CoFe2CrO6 (space group R32); r2SCAN+U; max. atomic moment: 3.90 μ_B; magnetic polarization J: 0.00 T; energy gain of the FM state over the most stable alternative spin configuration: -163 meV per magnetic atom